| Compound | Symmetry | System | Functional | Remark | Result |
|---|---|---|---|---|---|
| gaseous Nb(OH)4⁻ | - | singlet, anion of: tetrahydroxoniobium | B2GP-PLYP-D3(BJ)//ωB97X-D3(BJ) | - | Eel(S = 1) − Eel(S = 0) 0.30 eV |
| L12 Al₃Sc(111)/L12 Al₃Sc(111) interface with 8.1 × 10¹⁴ Cl atoms/cm² | - | bottom to top, close-packed rows parallel, leads twinned | DFT (r2SCAN) | an idealized interface; a lower structure may exist | closest Cl-Al approach 2.34 Å; closest Cl-Sc approach 2.45 Å |
| HfO₂:Sr (Pca2₁, 3.12% cation-site substitution, 1.56% of O sites vacant for charge balance) | - | biaxially strained (+2%) (111) film, single Hf₃₁SrO₆₃ SQS, coherent polarization reversal by exchange of the polar and nonpolar spacer layers | r2SCAN+rVV10 | another path to the same state is lower | VTS per cation 35.54 Å³; calculated band-gap energy (at the transition state) 4.29 eV |
| HfO₂:La (Pca2₁, 12.5% cation-site substitution, 3.12% of O sites vacant for charge balance) | - | zero pressure, one Hf₂₈La₄O₆₂ SQS | DFT (PBEsol) | not checked against measurements | mean electronic dielectric constant 5.06 |
| IrCl₃* + Si* → IrCl₂* + SiCl* step on the (111) surface of Ir | - | - | harmonic transition-state theory on RPBE//rev-vdW-DF2 | the barrier may be too low, as DFT didn't follow the whole path; a lower minimum lies just before the saddle | log10 of the forward rate constant in s⁻¹ at 200 °C, per site at unit coverages 11.9; log10 of the forward rate constant in s⁻¹ at 300 °C, per site at unit coverages 12.0; log10 of the forward rate constant in s⁻¹ at 400 °C, per site at unit coverages 12.0 |
| MgZn7Se8 | F-43m | Ti on Mg's site, an ordered alloy | DFT (r2SCAN) | - | dNN(Ti–Se) at q = +2 2.43 Å; magnitude of the Ti displacement from its lattice site for defect charge +2 0.02 Å; dNN(Ti–Se) at q = +1 2.51 Å; magnitude of the Ti displacement from its lattice site for defect charge +1 0.03 Å; dNN(Ti–Se) at q = 0 2.55 Å; magnitude of the Ti displacement from its lattice site for defect charge 0 0.01 Å |
| hydroxylated m-ZrO₂(1̄11) with 4.5 bridging OH/nm² | - | reaction [C4H10O3P]H* + HfCl4 → [C4H10O3P]HfCl3* + HCl at a full inhibitor layer of butylphosphonic acid (bound by BuPO3H2 + OH* → PC4H10O3* + H2O; 4.5 per nm²), less one molecule per cell,, supercell area of 1.33 nm² | ωB97M-V//r2SCAN+rVV10 | not checked against measurements; a chelated product may be lower; the reference layer relaxed to a lower form | ΔE_rxn (separated reactants → separated products) -1.07 eV |
| the gas-phase reaction Ni(CH2CHCH2)2 → Ni(CH2CHCH2) + CH2CHCH2 | - | - | RPBE//PBE0-D3(BJ) | not checked against measurements | ΔrH(298 K) 303.6 kJ/mol |
| Cl₂ on bare θ-phase TaN(0001) terminating in Ta | - | coverage 1.12 per nm², reacted: split into 2 × Cl (on Ta), 1 Cl-Cl bond opened | r2SCAN+rVV10 | this method missed its lab check; the surface is metastable, as it has a lower form | reaction energy for chemisorption from the gas, with reaction at the surface (negative = exothermic) -7.86 eV |
| lone cobalt (Co) atom on free-standing pristine monolayer 1H-WSe₂, lattice stretched 6% in both in-plane directions | - | - | HSE06+rVV10 on r2SCAN+rVV10 geometries | the same calculation in r2SCAN+rVV10 missed its lab check | binding energy at the most stable site, relative to the free atom (positive = bound) 2.29 eV |
| rutile phase of TiO₂ | - | (111) film strained 50% of the way to the lattice of SnO2, space group Cc, the ideal rutile cell's axes a ≤ b | DFT (PBEsol) | not checked against measurements; the cell is polar, so this may be a frozen ferroelectric's response; undoped rutile TiO2 comes out much too soft | point-charge polarization with formal ionic charges 20.4 μC/cm2 |
| bare Mo(110) | - | Mo(CO)6 adsorbed on a full inhibitor layer of pivalic acid (bound by tBuCOOH → C5H9O* + O* + ½ H2; 2.6 per nm²), 1.54 nm² cell | transition-state theory on optB88-vdW//r2SCAN+rVV10 | not checked against measurements; with estimated vibrations | log10 k_des (k_des in s⁻¹) for desorption of the intact molecule at 150 °C 11.4; log10 k_des (k_des in s⁻¹) for desorption of the intact molecule at 250 °C 12.4; log10 k_des (k_des in s⁻¹) for desorption of the intact molecule at 350 °C 13.0 |